With PBEsol+DMFT, we obtain for PdTi2 (space group Fmmm) a largest long-lived d-shell local moment in the paramagnetic state of 0.095 μB, a maximum instantaneous local moment of a d shell of 1.664 μB and a QP mass enhancement of 1.174. Calculations on Ga2N2V5Zr (space group Amm2) with PBEsol+DMFT yield a largest long-lived d-shell local moment in the paramagnetic state of 0.348 μB, a maximum instantaneous local moment of a d shell of 1.884 μB and a QP mass enhancement of 1.370. Calculations on Ge2SnTe2Ti (space group P4mm) with PBEsol+DMFT yield a largest long-lived d-shell local moment in the paramagnetic state of 0.111 μB, a maximum instantaneous local moment of a d shell of 1.629 μB and a QP mass enhancement of 1.073. With PBEsol+DMFT, we obtain for Ta2Ru2IrCo3 (space group C2/m) a largest long-lived d-shell local moment in the paramagnetic state of 0.334 μB, a maximum instantaneous local moment of a d shell of 1.514 μB and a QP mass enhancement of 1.388. With PBEsol+DMFT, we obtain for Sr2NiCuSb2 (space group P-6m2) a largest long-lived d-shell local moment in the paramagnetic state of 0.304 μB, a maximum instantaneous local moment of a d shell of 0.937 μB and a QP mass enhancement of 1.777. With PBEsol+DMFT, we obtain for Ni2Si2V (space group I4/mmm) a largest long-lived d-shell local moment in the paramagnetic state of 0.730 μB, a maximum instantaneous local moment of a d shell of 2.044 μB and a QP mass enhancement of 1.643. Calculations on BaFeO3 (space group Pm-3m) (biaxial ε_∥ = -2.25%, (001) plane) with PBEsol+DMFT yield a largest long-lived d-shell local moment in the paramagnetic state of 3.706 μB and a maximum instantaneous local moment of a d shell of 3.875 μB. Calculations on Ti2Ge5C7 (space group R3m) (-2.4% biaxial strain in the (0001) plane) with PBEsol+DMFT yield a largest long-lived d-shell local moment in the paramagnetic state of 0.000 μB and a maximum instantaneous local moment of a d shell of 1.464 μB. Calculations on MoS3SeTi (space group P3m1) with PBEsol+DMFT yield a largest long-lived d-shell local moment in the paramagnetic state of 0.041 μB, a maximum instantaneous local moment of a d shell of 1.750 μB and a QP mass enhancement of 1.093. With PBEsol+DMFT, we obtain for GeMoSi (space group P3212) (P = 9 GPa) a largest long-lived d-shell local moment in the paramagnetic state of 0.000 μB and a maximum instantaneous local moment of a d shell of 1.684 μB. With PBEsol+DMFT, we obtain for BiNaO6Ti2 (space group Pmm2) a largest long-lived d-shell local moment in the paramagnetic state of 0.000 μB and a maximum instantaneous local moment of a d shell of 1.199 μB. With PBEsol+DMFT, we obtain for Hf2Nb3Pt (space group R-3m) a largest long-lived d-shell local moment in the paramagnetic state of 0.094 μB, a maximum instantaneous local moment of a d shell of 1.739 μB and a QP mass enhancement of 1.068.